DFT results

GGA-PBE gives Nb_Ge in GeSi3O8 [Cmmm, No. 65] (site fraction 1/4) a substitution energy of -1.1 eV.
DFT-LDA gives As_Sn in SnInAg6 [P4/mmm, No. 123] (doped at 1 in 4, biaxially strained by +3% in the (001) plane) a substitution energy of 0.4 eV.